Computed values

Calculations on a surface Si vacancy on Si-terminated PdSi(011) (MnP structure) (bulk-terminated, minimum-surface-energy termination) with r²SCAN (remark: not checked against measurements; this ideal face wouldn't be stable in equilibrium) yield an effective formation energy for the stoichiometric composition of the bulk at 300 °C, relative to that bulk of 0.27 eV. With GGA-PBEsol, we obtain for interstitial Si in Hf2Si [I4/mcm] (remark: not checked against measurements) an effective defect formation energy in the stoichiometric compound at 300 °C of 4.51 eV. Calculations on a surface Ni vacancy on Al/Ni-terminated NiAl(211) (CsCl structure) (bulk-terminated surface) with r²SCAN (remark: not checked against measurements) yield an effective formation energy for the stoichiometric composition of the bulk at 300 °C, relative to that bulk of 0.22 eV. With GGA-PBEsol, we obtain for the Mo adatom on Al-terminated C2/m Al8Mo3(001) (ideal cut, lowest-energy termination, cell with β = 101°) (remark: not checked against measurements; uses lower magnetic states in which it wasn't relaxed) an effective formation energy for the stoichiometric composition of the bulk at 300 °C, relative to that bulk of 0.95 eV. Calculations on V_Al-V_Zr divacancy in Al3Zr [Pm-3m, no. 221] with r²SCAN (remark: this method missed its lab check on diffusion in compounds) yield an effective defect formation energy in the stoichiometric compound at 300 °C of 1.36 eV. Calculations on the Al vacancy on Al-terminated L12 Al3Lu(110) (ideal cut, lowest-energy termination) with RPBE (remark: not checked against measurements; this ideal face wouldn't be stable in equilibrium) yield an effective formation energy for the stoichiometric composition of the bulk at 300 °C, relative to that bulk of 0.16 eV. With r²SCAN, we obtain for interstitial Al in AuAl [P21/m] (cell with β = 92°) (remark: not checked against measurements) an effective defect formation energy in the stoichiometric compound at 300 °C of 1.96 eV. With GGA-PBEsol, we obtain for the Ti adatom on the Si-terminated C49 TiSi2(021) surface (bulk-terminated surface) (remark: not checked against measurements; uses lower magnetic states in which it wasn't relaxed; another, rearranged cut of this plane is lower; this ideal face wouldn't be stable in equilibrium) an effective formation energy for the stoichiometric composition of the bulk at 300 °C, relative to that bulk of 1.32 eV. Calculations on an adsorbed Ru atom on Al-terminated Ru2Al3(101) (Os2Al3 type) (bulk-terminated, minimum-surface-energy termination) with GGA-PBEsol (remark: not checked against measurements; its lowest form is Ru on Al's site plus Al adatom; uses lower magnetic states in which it wasn't relaxed; this ideal face wouldn't be stable in equilibrium) yield an effective formation energy for the stoichiometric composition of the bulk at 300 °C, relative to that bulk of 1.35 eV. With GGA-PBEsol, we obtain for aluminum-on-copper-site plus copper monovacancy pair in CuAl [C2/m, no. 12] (angle between the a and c axes of 125°) (remark: the same calculation in r2SCAN missed its lab check on diffusion in compounds) an effective defect formation energy in the stoichiometric compound at 300 °C of 0.79 eV. Calculations on the Au vacancy on Al/Au-terminated fluorite AuAl2(110) (bulk-terminated surface) with r²SCAN (remark: not checked against measurements; its lowest form is Al vacancy plus Al on Au's site; may depend on the cell's size; this ideal face wouldn't be stable in equilibrium) yield an effective formation energy for the stoichiometric composition of the bulk at 300 °C, relative to that bulk of 1.23 eV. Calculations on V_Ir-V_Si divacancy in IrSi [Pnma, no. 62] with GGA-PBEsol (remark: the same calculation in r2SCAN missed its lab check on diffusion in compounds; the perfect crystal would probably distort at 0 K; the crystal distorts easily, so it may depend on the cell; may not be converged with the cell's size) yield an effective defect formation energy in the stoichiometric compound at 300 °C of 3.49 eV.